First-principles data

crystal & system & theory & remark & mean length of the stretching bonds [Å] \\
\hline
AlN(0001) surface with 75% of the surface Al sites terminated by OH and 25% by H$_{2}$O & band of the O-H stretch of hydrogen-bonded OH2 bonded to Al (the 5th highest in wavenumber of 6 such; one mode per cell), 1.0 nm² supercell & DFT-PBEsol & the slab has an unscreened polarization field & 1.059 \\